compound, case, theory, remark, result
"Ge–Pd pair (neutral atoms, isolated)", "lowest electronic state found, classical scattering by the repulsive part of the potential, by centre-of-mass energy", scalar-relativistic CCSD(T), not checked against measurements, transport cross section at 100 eV 4.35 Å²; transport cross section at 300 eV 2.83 Å²
"Br–Lu pair (neutral atoms, isolated)", "lowest electronic state found, classical scattering by the repulsive part of the potential, by centre-of-mass energy", scalar-relativistic ωB97M-V, not checked against measurements, transport cross section at 100 eV 4.95 Å²; transport cross section at 300 eV 3.10 Å²; transport cross section at 1000 eV 1.73 Å²; transport cross section at 3000 eV 0.964 Å²
"Ca–Br pair (neutral atoms, isolated)", "lowest electronic state found, classical scattering by the repulsive part of the potential, by centre-of-mass energy", scalar-relativistic PBE0, not checked against measurements, transport cross section at 100 eV 4.24 Å²; transport cross section at 300 eV 2.46 Å²; transport cross section at 1000 eV 1.18 Å²; transport cross section at 3000 eV 0.578 Å²
"Rb–Ba pair (neutral atoms, isolated)", "lowest electronic state found, classical scattering by the repulsive part of the potential, by centre-of-mass energy", scalar-relativistic CCSD(T), not checked against measurements, transport cross section at 100 eV 6.20 Å²; transport cross section at 300 eV 3.66 Å²; transport cross section at 1000 eV 1.90 Å²
an isolated pair of neutral Zr and Re atoms, "lowest electronic state found, classical scattering by the repulsive part of the potential, by centre-of-mass energy", scalar-relativistic r²SCAN, not checked against measurements, transport cross section at 100 eV 4.70 Å²; transport cross section at 300 eV 3.21 Å²; transport cross section at 1000 eV 1.90 Å²; transport cross section at 3000 eV 1.06 Å²
"Zr–Ru pair (neutral atoms, isolated)", "lowest electronic state found, classical scattering by the repulsive part of the potential, by centre-of-mass energy", scalar-relativistic CCSD(T), "not checked against measurements; less sure, as one determinant describes the pair poorly", transport cross section at 100 eV 4.36 Å²; transport cross section at 300 eV 2.97 Å²; transport cross section at 1000 eV 1.74 Å²; transport cross section at 3000 eV 0.917 Å²
"Ti–Se pair (neutral atoms, isolated)", "lowest electronic state found, classical scattering by the repulsive part of the potential, by centre-of-mass energy", scalar-relativistic ωB97M-V, not checked against measurements, transport cross section at 100 eV 3.92 Å²; transport cross section at 300 eV 2.37 Å²; transport cross section at 1000 eV 1.18 Å²; transport cross section at 3000 eV 0.585 Å²
"O–Re pair (neutral atoms, isolated)", "lowest electronic state found, classical scattering by the repulsive part of the potential, by centre-of-mass energy", scalar-relativistic Hartree-Fock, not checked against measurements, transport cross section at 100 eV 2.76 Å²; transport cross section at 300 eV 1.74 Å²; transport cross section at 1000 eV 0.925 Å²; transport cross section at 3000 eV 0.450 Å²
"Na–S pair (neutral atoms, isolated)", "lowest electronic state found, classical scattering by the repulsive part of the potential, by centre-of-mass energy", scalar-relativistic ωB97M-V, not checked against measurements, transport cross section at 100 eV 2.45 Å²; transport cross section at 300 eV 1.36 Å²; transport cross section at 1000 eV 0.622 Å²; transport cross section at 3000 eV 0.245 Å²
an isolated pair of neutral Kr and Sr atoms, "lowest electronic state found, classical scattering by the repulsive part of the potential, by centre-of-mass energy", scalar-relativistic ωB97M-V, not checked against measurements, transport cross section at 100 eV 5.32 Å²; transport cross section at 300 eV 3.07 Å²; transport cross section at 1000 eV 1.55 Å²; transport cross section at 3000 eV 0.812 Å²
"Ne–Hf pair (neutral atoms, isolated)", "lowest electronic state found, classical scattering by the repulsive part of the potential, by centre-of-mass energy", scalar-relativistic ωB97M-V, not checked against measurements, transport cross section at 100 eV 3.26 Å²; transport cross section at 300 eV 1.93 Å²; transport cross section at 1000 eV 1.02 Å²; transport cross section at 3000 eV 0.504 Å²
an isolated pair of neutral As and Ag atoms, "lowest electronic state found, classical scattering by the repulsive part of the potential, by centre-of-mass energy", scalar-relativistic MP2, not checked against measurements, transport cross section at 100 eV 4.45 Å²; transport cross section at 300 eV 2.91 Å²
"Mn–Ta pair (neutral atoms, isolated)", "lowest electronic state found, classical scattering by the repulsive part of the potential, by centre-of-mass energy", scalar-relativistic PBE0, not checked against measurements, transport cross section at 100 eV 3.77 Å²; transport cross section at 300 eV 2.54 Å²; transport cross section at 1000 eV 1.50 Å²; transport cross section at 3000 eV 0.831 Å²
an isolated pair of neutral Zn and Rh atoms, "lowest electronic state found, classical scattering by the repulsive part of the potential, by centre-of-mass energy", scalar-relativistic LDA, not checked against measurements, transport cross section at 100 eV 4.10 Å²; transport cross section at 300 eV 2.60 Å²; transport cross section at 1000 eV 1.43 Å²; transport cross section at 3000 eV 0.783 Å²
"F–Zr pair (neutral atoms, isolated)", "lowest electronic state found, classical scattering by the repulsive part of the potential, by centre-of-mass energy", scalar-relativistic ωB97M-V, not checked against measurements, transport cross section at 100 eV 2.70 Å²; transport cross section at 300 eV 1.66 Å²; transport cross section at 1000 eV 0.842 Å²; transport cross section at 3000 eV 0.379 Å²
"Zn–Tc pair (neutral atoms, isolated)", "lowest electronic state found, classical scattering by the repulsive part of the potential, by centre-of-mass energy", scalar-relativistic PBE0, not checked against measurements, transport cross section at 100 eV 4.13 Å²; transport cross section at 300 eV 2.56 Å²; transport cross section at 1000 eV 1.41 Å²; transport cross section at 3000 eV 0.770 Å²
"Mg–Sn pair (neutral atoms, isolated)", "lowest electronic state found, classical scattering by the repulsive part of the potential, by centre-of-mass energy", scalar-relativistic CCSD(T), "not checked against measurements; less sure, as one determinant describes the pair poorly", transport cross section at 300 eV 2.27 Å²; transport cross section at 1000 eV 1.12 Å²; transport cross section at 3000 eV 0.530 Å²
"Li–Cd pair (neutral atoms, isolated)", "lowest electronic state found, classical scattering by the repulsive part of the potential, by centre-of-mass energy", scalar-relativistic MP2, not checked against measurements, transport cross section at 100 eV 2.12 Å²; transport cross section at 300 eV 1.09 Å²; transport cross section at 1000 eV 0.463 Å²; transport cross section at 3000 eV 0.186 Å²
"Ne–Ca pair (neutral atoms, isolated)", "lowest electronic state found, classical scattering by the repulsive part of the potential, by centre-of-mass energy", scalar-relativistic ωB97M-V, not checked against measurements, transport cross section at 100 eV 2.62 Å²; transport cross section at 300 eV 1.39 Å²; transport cross section at 1000 eV 0.652 Å²; transport cross section at 3000 eV 0.265 Å²
"Ti–Kr pair (neutral atoms, isolated)", "lowest electronic state found, classical scattering by the repulsive part of the potential, by centre-of-mass energy", scalar-relativistic r²SCAN, not checked against measurements, transport cross section at 100 eV 4.22 Å²; transport cross section at 300 eV 2.49 Å²; transport cross section at 1000 eV 1.24 Å²; transport cross section at 3000 eV 0.606 Å²
"Mo–Bi pair (neutral atoms, isolated)", "lowest electronic state found, classical scattering by the repulsive part of the potential, by centre-of-mass energy", scalar-relativistic MP2, not checked against measurements, transport cross section at 100 eV 5.87 Å²; transport cross section at 300 eV 3.73 Å²; transport cross section at 1000 eV 2.12 Å²; transport cross section at 3000 eV 1.18 Å²
"Tc–W pair (neutral atoms, isolated)", "lowest electronic state found, classical scattering by the repulsive part of the potential, by centre-of-mass energy", scalar-relativistic r²SCAN, not checked against measurements, transport cross section at 100 eV 4.63 Å²; transport cross section at 300 eV 3.19 Å²; transport cross section at 1000 eV 1.92 Å²; transport cross section at 3000 eV 1.08 Å²
"F–Pt pair (neutral atoms, isolated)", "lowest electronic state found, classical scattering by the repulsive part of the potential, by centre-of-mass energy", scalar-relativistic ωB97M-V, not checked against measurements, transport cross section at 100 eV 3.10 Å²; transport cross section at 300 eV 1.92 Å²; transport cross section at 1000 eV 1.02 Å²; transport cross section at 3000 eV 0.503 Å²
"Si–Ni pair (neutral atoms, isolated)", "lowest electronic state found, classical scattering by the repulsive part of the potential, by centre-of-mass energy", scalar-relativistic MP2, "not checked against measurements; less sure, as one determinant describes the pair poorly; far from CCSD(T), as second order isn't enough", transport cross section at 100 eV 2.79 Å²; transport cross section at 300 eV 1.73 Å²; transport cross section at 1000 eV 0.864 Å²; transport cross section at 3000 eV 0.400 Å²